First-principles data

SevenNet-0 (machine-learned potential) predicts that Sr₃Ga₂Se₆ (I4/mmm) has a second-order elastic constant C11 of 44.18 GPa, a second-order elastic constant C12 of 48.41 GPa, a second-order elastic constant C13 of 28.43 GPa, a second-order elastic constant C33 of 74.15 GPa and a second-order elastic constant C44 of 8.71 GPa. MACE-MPA-0 (machine-learned potential) gives BaAlSb2O8 (P-3m1) (remark: doubtful: the cell is unstable against strain in DFT) a second-order elastic constant C11 of 148.5 GPa, a second-order elastic constant C12 of 81.94 GPa, a second-order elastic constant C13 of 31.65 GPa, a second-order elastic constant C33 of 91.42 GPa and a second-order elastic constant C44 of -11.49 GPa. MACE-MPA-0 (machine-learned potential) predicts that MnGa₂Sn₆ (P6̄2m) (remark: not the ground state) has a second-order elastic constant C11 of 34.55 GPa, a second-order elastic constant C12 of 41.44 GPa, a second-order elastic constant C13 of 27.28 GPa, a second-order elastic constant C33 of 52.31 GPa and a second-order elastic constant C44 of 15.69 GPa. SG4 gives Rb₂CsNbS₄ (I4̄2m) a second-order elastic constant C11 of 23.85 GPa, a second-order elastic constant C12 of 11.14 GPa, a second-order elastic constant C13 of 13.09 GPa, a second-order elastic constant C33 of 11.36 GPa and a second-order elastic constant C44 of 4.11 GPa. DFT-PBEsol gives SnIn2GeN4 (I-42m) (remark: doubtful: the cell is unstable against strain in DFT) a second-order elastic constant C11 of 177.4 GPa, a second-order elastic constant C12 of 105.3 GPa, a second-order elastic constant C13 of 110.6 GPa, a second-order elastic constant C33 of 150.6 GPa and a second-order elastic constant C44 of -12.66 GPa. PET-OMAD-S (machine-learned potential) gives AuPdSn (F4̄3m) (remark: doubtful: the cell is unstable against strain in DFT) a second-order elastic constant C11 of 94.00 GPa, a second-order elastic constant C12 of 122.6 GPa and a second-order elastic constant C44 of -28.59 GPa. DFT-HSE06 gives Sr2Ge3Al (P-6m2) a second-order elastic constant C11 of 62.88 GPa, a second-order elastic constant C12 of 80.95 GPa, a second-order elastic constant C13 of 16.13 GPa, a second-order elastic constant C33 of 71.66 GPa and a second-order elastic constant C44 of 33.16 GPa. DFT-PBEsol gives SrCuTeF (P4/nmm) (remark: doubtful: the cell is unstable against strain in DFT) a second-order elastic constant C11 of 116.7 GPa, a second-order elastic constant C12 of 28.97 GPa, a second-order elastic constant C13 of 44.86 GPa, a second-order elastic constant C33 of 65.57 GPa and a second-order elastic constant C44 of -188.6 GPa. PET-OMat-S (machine-learned potential) gives Ba₂PdLi (R3m) a second-order elastic constant C11 of 29.81 GPa, a second-order elastic constant C12 of 11.15 GPa, a second-order elastic constant C13 of 0.15 GPa, a second-order elastic constant C33 of -0.11 GPa and a second-order elastic constant C44 of -0.26 GPa. PET-OMat-S (machine-learned potential) predicts that ZnAgSb (P4/nmm) has a second-order elastic constant C11 of 78.85 GPa, a second-order elastic constant C12 of 33.46 GPa, a second-order elastic constant C13 of 62.73 GPa, a second-order elastic constant C33 of 85.27 GPa and a second-order elastic constant C44 of -2.15 GPa. DFT-PBEsol predicts that ScNb₂Al (P4/mmm) has a second-order elastic constant C11 of 146.7 GPa, a second-order elastic constant C12 of 160.9 GPa, a second-order elastic constant C13 of 86.02 GPa, a second-order elastic constant C33 of 197.2 GPa, a second-order elastic constant C44 of 77.75 GPa and a direction-averaged Drude plasma frequency of 3.557 eV. MACE-MPA-0 (machine-learned potential) gives Sc₃ZnN (P6₃/m) a second-order elastic constant C11 of 139.2 GPa, a second-order elastic constant C12 of 53.66 GPa, a second-order elastic constant C13 of 8.49 GPa, a second-order elastic constant C33 of 156.2 GPa and a second-order elastic constant C44 of -5.71 GPa. PET-OMAD-S (machine-learned potential) predicts that PdGa₇ (Fm3̄m) has a second-order elastic constant C11 of 74.87 GPa, a second-order elastic constant C12 of 77.76 GPa and a second-order elastic constant C44 of -7.01 GPa. DFT-PBEsol gives TiTaMo₂Ge₂ (P4mm) (remark: doubtful: the cell is unstable against strain in DFT) a second-order elastic constant C11 of 203.6 GPa, a second-order elastic constant C12 of 269.2 GPa, a second-order elastic constant C13 of 117.1 GPa, a second-order elastic constant C33 of 385.5 GPa and a second-order elastic constant C44 of 63.38 GPa. DFT-PBEsol gives In₃P₂ (P3̄m1) (remark: doubtful: the cell is unstable against strain in DFT) a second-order elastic constant C11 of 54.45 GPa, a second-order elastic constant C12 of 90.87 GPa, a second-order elastic constant C13 of 39.41 GPa, a second-order elastic constant C33 of 38.88 GPa and a second-order elastic constant C44 of 33.89 GPa. PET-OMat-S (machine-learned potential) gives TiIrHgAl (F4̄3m) a second-order elastic constant C11 of 153.3 GPa, a second-order elastic constant C12 of 156.5 GPa and a second-order elastic constant C44 of 44.93 GPa. PET-OMat-S (machine-learned potential) gives Ba₂Ni₃ (P3̄m1) a second-order elastic constant C11 of 89.36 GPa, a second-order elastic constant C12 of 29.45 GPa, a second-order elastic constant C13 of 0.01 GPa, a second-order elastic constant C33 of -0.36 GPa and a second-order elastic constant C44 of -0.46 GPa. PET-OMAD-S+D3(BJ) (machine-learned potential) predicts that CsNaLiP (R3m) has a second-order elastic constant C11 of 46.01 GPa, a second-order elastic constant C12 of 6.43 GPa, a second-order elastic constant C13 of 5.47 GPa, a second-order elastic constant C33 of 29.56 GPa and a second-order elastic constant C44 of -1.38 GPa. DFT-HSE06 gives HfV₂In₄ (I4/mmm) (remark: doubtful: the cell is unstable against strain in DFT) a second-order elastic constant C11 of 147.2 GPa, a second-order elastic constant C12 of 156.8 GPa, a second-order elastic constant C13 of 52.82 GPa, a second-order elastic constant C33 of 219.3 GPa and a second-order elastic constant C44 of 41.11 GPa. DFT-PBEsol predicts that TiNbIn (I4mm) (remark: doubtful: the cell is unstable against strain in DFT) has a second-order elastic constant C11 of 139.4 GPa, a second-order elastic constant C12 of 165.9 GPa, a second-order elastic constant C13 of 101.7 GPa, a second-order elastic constant C33 of 181.5 GPa and a second-order elastic constant C44 of 95.22 GPa. MACE-MPA-0 (machine-learned potential) gives Hf₂Au₃Zn (P4mm) a second-order elastic constant C11 of 127.6 GPa, a second-order elastic constant C12 of 134.9 GPa, a second-order elastic constant C13 of 123.3 GPa, a second-order elastic constant C33 of 193.7 GPa and a second-order elastic constant C44 of 19.87 GPa. MACE-MPA-0 (machine-learned potential) gives MgPbZnSe₃ (P3m1) (remark: doubtful: the cell is unstable against strain in DFT) a second-order elastic constant C11 of 54.19 GPa, a second-order elastic constant C12 of 33.44 GPa, a second-order elastic constant C13 of 22.96 GPa, a second-order elastic constant C33 of 72.77 GPa and a second-order elastic constant C44 of -10.88 GPa. DFT-PBEsol gives LiRbTe (F-43m) (remark: doubtful: the cell is unstable against strain in DFT) a second-order elastic constant C11 of 27.67 GPa, a second-order elastic constant C12 of 11.02 GPa and a second-order elastic constant C44 of -20.67 GPa. DFT-PBEsol predicts that RbYRuH₆ (F4̄3m) (remark: doubtful: the cell is unstable against strain in DFT) has a second-order elastic constant C11 of 106.6 GPa, a second-order elastic constant C12 of 34.10 GPa and a second-order elastic constant C44 of -10.37 GPa. SevenNet-0 (machine-learned potential) gives HfTa₂Al₄ (I4/mmm) a second-order elastic constant C11 of 176.4 GPa, a second-order elastic constant C12 of 128.1 GPa, a second-order elastic constant C13 of 97.15 GPa, a second-order elastic constant C33 of 153.8 GPa and a second-order elastic constant C44 of -4.33 GPa. PET-OMAD-S (machine-learned potential) gives AgAlSe₂ (P4₂/m) a second-order elastic constant C11 of 17.93 GPa, a second-order elastic constant C12 of 4.99 GPa, a second-order elastic constant C13 of 4.61 GPa, a second-order elastic constant C33 of 43.95 GPa and a second-order elastic constant C44 of 0.22 GPa. DFT-PBEsol predicts that ScSbO₄ (I4₁/a) (remark: doubtful: the cell is unstable against strain in DFT) has a second-order elastic constant C11 of 310.4 GPa, a second-order elastic constant C12 of 169.7 GPa, a second-order elastic constant C13 of 75.30 GPa, a second-order elastic constant C33 of 245.2 GPa and a second-order elastic constant C44 of 2.53 GPa. DFT-PBEsol gives ScNbO₄ (I4₁/a) (remark: doubtful: the cell is unstable against strain in DFT) a second-order elastic constant C11 of 337.8 GPa, a second-order elastic constant C12 of 138.0 GPa, a second-order elastic constant C13 of 70.55 GPa, a second-order elastic constant C33 of 249.6 GPa and a second-order elastic constant C44 of 18.11 GPa. HSEsol gives Na₂CuPS₄ (I4̄2m) (remark: doubtful: the cell is unstable against strain in DFT) a second-order elastic constant C11 of 54.74 GPa, a second-order elastic constant C12 of 37.48 GPa, a second-order elastic constant C13 of 31.20 GPa, a second-order elastic constant C33 of 83.99 GPa and a second-order elastic constant C44 of -7.50 GPa. PET-OMat-S (machine-learned potential) predicts that ZrTa2C (P63/mmc) has a second-order elastic constant C11 of 153.2 GPa, a second-order elastic constant C12 of 256.6 GPa, a second-order elastic constant C13 of 90.62 GPa, a second-order elastic constant C33 of 294.4 GPa and a second-order elastic constant C44 of 21.32 GPa. MACE-MPA-0 (machine-learned potential) predicts that Cu₃Ir₄Pb₂ (P3̄m1) has a second-order elastic constant C11 of 243.3 GPa, a second-order elastic constant C12 of 172.0 GPa, a second-order elastic constant C13 of 139.9 GPa, a second-order elastic constant C33 of 243.8 GPa and a second-order elastic constant C44 of -23.08 GPa. PET-OMAD-S (machine-learned potential) predicts that ScAgS2 (R-3m) has a second-order elastic constant C11 of 74.68 GPa, a second-order elastic constant C12 of 30.31 GPa, a second-order elastic constant C13 of 52.05 GPa, a second-order elastic constant C33 of 220.5 GPa and a second-order elastic constant C44 of -0.50 GPa.